Simulation summary

crystal & symmetry & system & theory & remark & result \\
\hline
intermetallic Ti₂MoAu & P4/mmm & neutral antisite Mo on the Ti sublattice, 32 atoms per supercell & DFT-PBEsol & - & density of states within about 0.4 eV of the Fermi level 0.851 states/eV per atom \\
intermetallic Fe₁₁Co & P-6m2 & Fe-site Al (site 6 of 6), dopant: Al, 2.27% & DFT-PBEsol & doubtful & density of states within about 0.4 eV of the Fermi level 1.201 states/eV per atom; spin polarisation near the Fermi level 2.51 %; net spin moment of the cell 8.171 μB; largest spin moment on one atom 1.415 μB \\
intermetallic Ba₂Au₄AgZn₃ & C222 & Zn-site Al (4-fold site), 1/9 substitution & DFT-PBEsol & - & density of states within about 0.4 eV of the Fermi level 0.433 states/eV per atom \\
BaMg₄Ge₂Si & P4/mmm & - & AM05 & - & density of states within about 0.4 eV of the Fermi level 0.184 states/eV per atom \\
intermetallic MnFe₂Co₂ & P3m1 & Co-site Al (site 4 of 4), dopant: Al, 6.25% & DFT-PBEsol & doubtful & density of states within about 0.4 eV of the Fermi level 1.296 states/eV per atom; spin polarisation near the Fermi level 3.08 % \\
MoGe₂O₆ & C2/c & - & DFT-PBEsol & - & density of states within about 0.4 eV of the Fermi level 0.299 states/eV per atom; spin polarisation near the Fermi level 92.56 %; largest spin moment on one atom 1.135 μB \\
Ti4NbN4 & I4/m & neutral Ti vacancy, 36-atom cell & DFT-r2SCAN & - & density of states within about 0.4 eV of the Fermi level 0.434 states/eV per atom \\
dimolybdenum carbide & Pbcn & - & AM05 & - & density of states within about 0.4 eV of the Fermi level 0.575 states/eV per atom \\
MnNi6Ga & P4/mmm & - & DFT-r2SCAN & - & density of states within about 0.4 eV of the Fermi level 0.633 states/eV per atom; spin polarisation near the Fermi level -34.87 %; largest spin moment on one atom 3.613 μB \\
intermetallic Co₃Sn₇ & Im-3m & Sn-site Sb (7-fold site), 1/28 substitution & r²SCAN+SOC & - & density of states within about 0.4 eV of the Fermi level 0.450 states/eV per atom \\
intermetallic NbSn₂ & Fddd & - & LAK & - & density of states within about 0.4 eV of the Fermi level 0.473 states/eV per atom \\
Ni5AlSeS & Cmcm & - & r²SCAN+rVV10 & - & density of states within about 0.4 eV of the Fermi level 0.512 states/eV per atom; energy of mixing from Ni5AlSe2 and Ni5AlS2 in the I4/mmm structure -0.831 meV/atom \\
Ni2Se3 & R-3c & (0001) surface, 10.4 Å film & DFT-r2SCAN & - & density of states within about 0.4 eV of the Fermi level 0.615 states/eV per atom \\
LaRuPdSi2 & I-4m2 & Y substituting for La, 1 in 9 & DFT-HSE06 & - & density of states within about 0.4 eV of the Fermi level 0.340 states/eV per atom \\
NiAs-type palladium monotelluride & - & - & r²SCAN+D3(BJ)-ATM & - & density of states within about 0.4 eV of the Fermi level 0.497 states/eV per atom \\
intermetallic TaIr₄Al₅ & P4/mmm & Ta-site Hf, 1/4 substitution & DFT-PBEsol & - & density of states within about 0.4 eV of the Fermi level 0.257 states/eV per atom \\